| Formula | Symmetry | System | Method | Remark | Result |
|---|---|---|---|---|---|
| gaseous ZnEt(OSiH3) | - | name: ethyl(siloxo)zinc | binary-encounter-Bethe (BEB) theory on Hartree-Fock orbitals with an ωB97M-V threshold | this method missed its lab check | peak total electron-impact ionization cross section 13.2 Å² |
| clean GaN(101̄0) surface | - | ordered monolayer of the phosphonic acid C6H7O3P (R-PO(OH)2 → RPO3H* + H*, R = phenyl, H* on a surface anion), 1-molecule cell, 3.04 molecules/nm² | BEEF-vdW on rev-vdW-DF2 geometries | this kind of calculation missed its lab check; such changes were mostly too negative; protons moved, so the layer isn't quite the equation's product | change in work function on coating (the step in the vacuum level, with no band bending) 0.48 eV |
| Mn diffusion along the Σ17 (410)[001] symmetric tilt grain boundary in fcc Cu | - | - | r2SCAN | this method missed its lab check | energy of the substitutional Mn above the most stable state of Mn there 0.00 eV; energy of the pair of substitutional Mn and a vacancy on Cu sites above the most stable state of Mn there 0.42 eV; energy of the Mn interstitial or interstitialcy above the most stable state of Mn there 0.33 eV |
| the reaction Si2H6* + Br* → SiH3SiH2* + HBr* on Si-terminated TaSi2(10-12) precovered with 7.9 Br per nm² | - | 1.53 nm² cell | harmonic transition-state theory on optB88-vdW//rev-vdW-DF2 | the same calculation in rev-vdW-DF2 missed its lab check on clean surfaces' barriers; the surface itself rearranges; it may split as it lands; the layer rearranges into a higher form than its reference, and a lower one may exist; an adsorbed state may be short-lived; the layer has a lower arrangement that the search missed; the barrier may be too high, as the path starts above the reactants' lowest state; may include a further rebuilding of the surface | log10 of the forward rate constant in s⁻¹ (200 °C, per site at unit coverages) -7.8; log10 of the forward rate constant in s⁻¹ (300 °C, per site at unit coverages) -4.5; log10 of the forward rate constant in s⁻¹ (400 °C, per site at unit coverages) -2.2 |
| bare Pt(110) | - | recoil ejection of Pt from the surface, kick along the outward normal to the Pt atom, which has 7 Pt-Pt bonds to the surface and is outermost, 0.87 nm² cell at 0 K | r2SCAN molecular dynamics | this method missed its lab check on differences between elements' cohesive energies; r2SCAN probably overstates the slab's magnetism | threshold recoil energy 6.79 eV; ratio of the threshold recoil energy to the frozen-atom removal energy 1.12 |
| alpha-quartz silica | P3₂21 | Al_Si–Fᵢ complex, total magnetization (μB): 0 for q = 0, 1 for q = -1 | HISS | the same atoms are lower as another defect | mass-weighted displacement ΔQ between the charge states (0/-1) 10.13 amu^½ Å; largest displacement of an atom between the charge states (0/-1) 1.88 Å |
| Ga_i in amorphous Al₃O₃N | - | averaged over cells with only the lowest-energy site of each counted | HSE06 on r2SCAN geometries | not checked against measurements; a learned potential made the glass; charge or spin leaves the guest in some cells; an electronic state is unsure | transition level above valence band (+1/0) 4.21 eV |
| O-precovered Ru(0001) (θ_O = 0.25 ML, hcp hollows, 2×2) with F adsorbed at 15.9 atoms/nm² | - | removal of one surface atom as RuOF4(g), in-plane supercell area: 1.01 nm2 | r2SCAN+rVV10 | not checked against measurements; a rebuilt layer, which a real surface needn't reach; an upper bound | removal energy (at the easiest site found, with any ligands taken from the surface) 2.88 eV |
| single boron adatom on a bare TiC(100) surface | - | - | r2SCAN+rVV10 | - | distance to the nearest C atom (at the easiest hop's saddle) 1.45 Å; height above the clean surface's outermost atom (at the easiest hop's saddle) 1.25 Å; Bader charge (at the easiest hop's saddle) 0.67 e; magnitude of its Hirshfeld spin moment (at the easiest hop's saddle) 0.61 μB |
| cyclo[C(CHCH)CCCHCH]/NiAl(100) adsorption system (Al-terminated surface) | - | - | RPBE//rev-vdW-DF2 | the same calculation in rev-vdW-DF2 missed its lab check | formation energy (against CH4(g) and H2(g)) 8.48 eV |
| a-Al₂O₃-coated a-SiO₂ | - | O atom (bonded to 1 Si at 1.60 Å and 1 Al at 1.74 Å with an angle of 134°; 2.5 Å from the defect's centre; 1.2 Å into the amorphous SiO2 from the interface) at an O vacancy with added H (charge +1; 1.1 Å into the amorphous Al2O3 from the interface) in a stack | PBEsol ΔSCF on HSE06 geometries | atoms' shifts narrowly missed their lab check; one small model of the interface; includes this model's interface dipole | core-level O 1s binding-energy shift (relative to the mean line inside the amorphous Al2O3 without the defect) -0.05 eV; initial-state part of the O 1s shift (relative to the mean line inside the amorphous Al2O3 without the defect) -0.22 eV; final-state (screening) part of the O 1s shift (relative to the mean line inside the amorphous Al2O3 without the defect) 0.17 eV |
| gas-phase ligand metathesis of allyl(cyclopentadienyl)nickel with SiCl₄ giving chloro(cyclopentadienyl)nickel and SiCl₃CH₂CHCH₂ | - | - | transition-state theory with Eckart tunneling on PBE0-D3(BJ)//ωB97X-D3(BJ) | not checked against measurements; needs a change of spin, so may be far slower; another path, which needs no crossing of spins, may set the rate | log10 of the rate constant in cm³ molecule⁻¹ s⁻¹ (100 °C, triplet path, high-pressure limit) -28.8; log10 of the rate constant in cm³ molecule⁻¹ s⁻¹ (200 °C, triplet path, high-pressure limit) -25.7; log10 of the rate constant in cm³ molecule⁻¹ s⁻¹ (300 °C, triplet path, high-pressure limit) -23.7; log10 of the rate constant in cm³ molecule⁻¹ s⁻¹ (400 °C, triplet path, high-pressure limit) -22.3 |
| bond scission of adsorbed CH₃N(CH)CH₂ that gives CH₃NCH₂* and CH* on the Al-terminated (101̄1) surface of Ni₂Al₃ | - | - | harmonic transition-state theory on rev-vdW-DF2 | this method missed its lab check on barriers | log10 of the forward rate constant in s⁻¹ (200 °C) 3.5; log10 of the forward rate constant in s⁻¹ (300 °C) 5.3; log10 of the forward rate constant in s⁻¹ (400 °C) 6.6; log10 of the backward rate constant in s⁻¹ (300 °C, per site at unit coverages) -8.2 |
| reaction in which aqueous H₂O₂ retains its O–O bond while splitting the Ti–N bond of a TiF₃-NHTi(OH)₃ cluster mimicking an oxidized titanium nitride surface | - | 3 additional explicit H₂O, etchant at 1 mol L⁻¹, path starting with binding of the new group at the metal center | PBE0-D3(BJ)/SMD//B3LYP-D4 | this method missed its lab check; includes the metal's uptake of water; the metal may hold too few waters; forms with a further bridge, which can be much lower, were left out | Gibbs energy of the reactant complex relative to the separated reactants (25 °C) -67.1 kJ/mol; Gibbs energy of the first transition state relative to the separated reactants (Ti-O forms, 25 °C) -41.8 kJ/mol; Gibbs energy of the first intermediate relative to the separated reactants (with the bond whole and a new group other than water on the metal, 25 °C) -51.7 kJ/mol; Gibbs energy of the second transition state relative to the separated reactants (H transfer, 25 °C) -53.5 kJ/mol; Gibbs energy of the second intermediate relative to the separated reactants (with the bond whole and a new group other than water on the metal, 25 °C) -75.1 kJ/mol; Gibbs energy of the third transition state relative to the separated reactants (H transfer, 25 °C) -73.6 kJ/mol |
| gallium phosphide (GaP) | - | S_P–S_P complex, charge +1, spin 1/2, about C2v symmetry, nucleus: P with 4 Ga at 2.35 to 2.36 Å, 9.75 Å from the atom with the most spin, mean of 2 alike | HSE06 | this charge is never the stable one; rough, as it's sensitive to the k-mesh; the isotropic part lacks core polarization | principal ³¹P hyperfine value (smallest in size) 30.1 MHz; principal ³¹P hyperfine value (middle in size) 31.5 MHz; principal ³¹P hyperfine value (largest in size) 33.6 MHz |
| gas-phase abstraction Rh(EtCp)(cod) + H → Rh(cyclo[CH2CH2CHCHCH2CHCHCH])(EtCp) + H2 | - | cod: 1,5-cyclooctadiene | PW6B95-D3(BJ)//ωB97X-D3(BJ) | the same calculation in ωB97M-V missed its lab check on transition metals' reaction enthalpies | reaction enthalpy at 298 K -73.1 kJ/mol |
| normal Si-O bond in the near-interface region of SiO₂ on Si-strained Si₀.₅Ge₀.₅(001) | - | 0.8 Å into the amorphous SiO2 from interface 1, total charge 0, reaction: among the atoms of Si-O + H2O, a step that breaks O-H and forms Si-O, Si-O and O-H | r2SCAN + transition-state theory with a kT/h prefactor | one path at one site in one model; a more direct path may be much lower; not checked against measurements | log10 of the zero-point-corrected forward rate per second (at 125 °C) -13.7; log10 of the zero-point-corrected forward rate per second (at 400 °C) -2.6; log10 of the zero-point-corrected reverse rate per second (at 125 °C) 3.3; log10 of the zero-point-corrected reverse rate per second (at 400 °C) 7.4 |
| rock-salt lead selenide | Fm3̄m | point defect Naᵢ, at the chemical-potential limit giving the lowest formation energy, Δμ(Na) = -1.21 eV (elemental reference) | r2SCAN+rVV10 with HSE06 band edges | a lower state may be missing; not checked against measurements | formation energy with Fermi level at valence band top (charge +1) 0.55 eV; formation energy with Fermi level in mid gap 0.91 eV |
| RP-type layered perovskite Ca₅Hf₄O₁₃ | - | Cmc2_1 (No. 36) without stress, ideal Ruddlesden-Popper axes a ≤ b, one domain, 0 K, cell clamped | PBEsol | not checked against measurements | static permittivity along a 24.2; static permittivity along b 24.2; static permittivity along c 25.7 |
| titanium nitride (TiN) | Fm3̄m | cleavage fracture on a (100) plane decorated with Pt_Ti substitutional defects, Pt sheet, 2.79 per nm² or 1 per 4 primitive cells of the plane, charge-balanced cell, separation between atomic planes 2.12 Å apart, outermost atoms Ti and N on either side | r2SCAN | - | traction (at a rigid opening of 0.25 Å) 23.7 GPa; traction (at a rigid opening of 0.33 Å) 24.4 GPa; traction (at a rigid opening of 0.45 Å) 23.1 GPa; traction (at a rigid opening of 0.65 Å) 18.5 GPa; traction (at a rigid opening of 0.9 Å) 13.7 GPa; traction (at a rigid opening of 1.4 Å) 7.51 GPa |
| fluorine substituting for oxygen in amorphous gallium zinc oxide with Ga:Zn = 1:1 | - | O site originally coordinated by two Ga at 1.86 and 1.87 Å and one Zn at 1.93 Å | r2SCAN | a learned potential made the glass; not checked against measurements; one site in one model | reaction energy of filling the O vacancy (negative if favourable) (from ½F2, charge 0 when empty and +1 when filled, Fermi level at the conduction band minimum) -4.13 eV; reaction energy of filling the O vacancy (negative if favourable) (from ½F2, charge +2 when empty and +1 when filled, Fermi level at the conduction band minimum) -4.91 eV |
| a-Ga-Zn-O (cation ratio Ga:Zn = 1:5) | - | O atom (bonded to 1 Ga and 2 Zn; 3.11 Å from the defect) at interstitial H (charge +1; as a hydroxyl; nearest metals Zn at 2.4 Å, Zn at 2.5 Å, Zn at 2.5 Å, Zn at 2.6 Å and Zn at 2.6 Å) | HSE06 on r2SCAN geometries | such values missed their lab check; a learned potential made the glass | quadrupole coupling C_Q of ¹⁷O 6.09 MHz |
| polar orthorhombic (Pca21) HfO₂ with Y on 12.5% of the cation sites and compensating vacancies on 3.12% of the O sites, with the dopants filling adjacent cation planes in turn, normal to the polar phase's b axis | - | zero stress, Hf₂₈Y₄O₆₂ supercell, lowest-energy unconstrained polarization switching path found for 32 formula units | LDA | not checked against measurements | switching barrier 45.0 meV per formula unit |
| hydroxylated hexagonal La2O3(0001), with 10.0 OH per nm² | - | O atom (in C4H10AlO; bonded to C and Al, and to La of the surface; accepting 2 H bonds from O) of the adsorbed product of the step O-H* + AlMe2(OiPr) → O-AlMe(OiPr)* + CH4, coverage 0.83 per nm² | HSE06 ΔSCF on r2SCAN+rVV10 geometries | its lab check passed, but had no case like this; one of several forms of this termination; the surface is metastable, as it has a lower form; the product may have lower forms; a little less sure, as it converged slowly | core-level O 1s binding energy (from the vacuum level of the adsorbate-free surface, calibrated to one measured line) 535.00 eV |
| gas-phase dissociative ionization e⁻ + SeCl(OtBu) → Se(OtBu)⁺ + Cl + 2 e⁻ | - | - | ωB97M-V//ωB97X-D3(BJ) | not checked against measurements | thermochemical threshold energy at 0 K 10.85 eV |
| amorphous In-Ga-Zn oxide (In:Ga:Zn = 1:3:2) | - | Ga atom (bonded to 5 O; to 4 O without the defect; 3.33 Å from the defect) at an O vacancy (charge 0; the missing O was bonded to 1 In and 2 Ga; nearest metals Ga at 1.8 Å, In at 1.8 Å, Ga at 2.8 Å, Ga at 3.3 Å and Zn at 3.3 Å) | HSE06 on r2SCAN geometries | such values missed their lab check; a learned potential made the glass | quadrupole coupling C_Q of ⁷¹Ga -12.6 MHz |
| gas-phase conversion of MoCl₃I₂ to MoCl₂I₃ via protonolysis by HI with release of HCl | - | - | transition-state theory with Eckart tunneling on r2SCAN-D4//ωB97X-D3(BJ) | the same calculation in ωB97M-V missed its lab check on rates | log10 of the rate constant in cm³ molecule⁻¹ s⁻¹ (100 °C, high-pressure limit) -15.9; log10 of the rate constant in cm³ molecule⁻¹ s⁻¹ (200 °C, high-pressure limit) -15.5; log10 of the rate constant in cm³ molecule⁻¹ s⁻¹ (300 °C, high-pressure limit) -15.2; log10 of the rate constant in cm³ molecule⁻¹ s⁻¹ (400 °C, high-pressure limit) -14.9 |
| reaction AlCl3* → AlCl2* + Cl* on Al-terminated γ-TiAl(110) precovered with 8.8 Cl per nm² | - | periodic surface cell of 1.37 square nanometres | harmonic transition-state theory on RPBE//rev-vdW-DF2 | the surface itself rearranges; the layer rearranges into a higher form than its reference, and a lower one may exist; an adsorbed state may be short-lived; the layer has a lower arrangement that the search missed; the search may have missed a lower arrangement of the layer; may include a further rebuilding of the surface; the layer is metastable; only an estimate, as no saddle converged; may be too fast, as any rise to the separated fragments isn't counted; the reactant is unbound in this method, so this means little | log10 of the forward rate constant in s⁻¹ (200 °C) -0.3; log10 of the forward rate constant in s⁻¹ (300 °C) 2.0; log10 of the forward rate constant in s⁻¹ (400 °C) 3.6 |
| uncovered amorphous InGaZnO₄ surface | - | one impact of a neutral 5 eV F atom, 0° incidence, aim 0.1 Å from the highest In atom, line of flight 1.69 Å from O at 0 Å and 0.10 Å from In at −1.2 Å relative to the top, T_slab = 0 K, at F_max on the projectile | r2SCAN+rVV10 on r2SCAN geometries | not checked against measurements; one trajectory, not a mean; a learned potential made the glass | potential energy (relative to the slab at rest and the projectile far away) 3.44 eV |
| a-In-Ga-O (cation ratio In:Ga = 3:1) | - | O atom (bonded to 3 In and 1 Ga at 1.88 to 2.29 Å), no defects, quench #5 | r2SCAN with semicore states | such values missed their lab check; a learned potential made the glass | quadrupole coupling C_Q of ¹⁷O 1.76 MHz |
| a-In-Zn-O (cation ratio In:Zn = 1:1) | - | O atom (bonded to 4 In; 3.10 Å from the defect) at an O vacancy holding one H (charge -1; as H on metal; the missing O was bonded to 3 In; nearest metals In at 2.1 Å, In at 2.2 Å, In at 2.3 Å, Zn at 3.1 Å and Zn at 3.2 Å) | LAK on r2SCAN geometries | such values missed their lab check; a learned potential made the glass; it may ionize in a larger cell; metals trap two of the electrons, and in HSE06 such forms are almost never as stable as charge +1 | quadrupole coupling C_Q of ¹⁷O -3.91 MHz |
| HfO₂:Sc,V (6.25 and 6.25 cat%, respectively) in the monoclinic P21/c phase | - | unstressed, disorder represented by a single Hf₂₈Sc₂V₂O₆₄ quasirandom cell | r2SCAN+rVV10 | not checked against measurements | Hill bulk modulus 168 GPa; Hill shear modulus 88 GPa |